Cl8 Cs1 H2 Pu1 in P-1, No. 2 by HSE => calculated E_g^dir 2.35 eV
ordered BaMg₀.₅Zn₀.₅Sb₂ in I-4m2, No. 119 by r²SCAN+rVV10 => ε_2^inter(0.5 eV) 8.0, ε_2^inter(0.75 eV) 8.2, ε_2^inter(1 eV) 5.9, ε_2^inter(1.25 eV) 3.5, ε_2^inter(1.5 eV) 2.8, ε_2^inter(2 eV) 3.8